Within WC, AgNi2VS4 (P-42m) is found to have a spin polarization near EF of -52.54 % and a largest local magnetic moment (spin contribution) of 0.535 Bohr magnetons.
C12H16Cl2AuN4O2 (P-1) (at 2 GPa) was studied in rVV10, where its mean atomic volume equals 9 Å³/atom.